Crystal & Case & Method & Remark & Ns↑ − Ns↓ in the atom's PAW sphere [electrons] & Atomic p spin population (PAW sphere) [electrons] \\
\hline
underdense amorphous InGaZnO4 of density 5.24 g/cm³ & O atom (neighbours Zn at 2.00 Å (which has 3 O), In at 2.19 Å (6 O), In at 2.30 Å (5 O), In at 2.41 Å (5 O); 2.95 Å from the defect) at an O vacancy (charge +1; the missing O was bonded to 1 In and 2 Zn; nearest metals Zn at 2.1 Å, Zn at 2.2 Å, In at 2.2 Å, Zn at 3.5 Å and In at 5.0 Å) & HSE06 on r²SCAN geometries & a learned potential made the glass; this form is never the stable one in HSE06 & 0.014 & 0.068 \\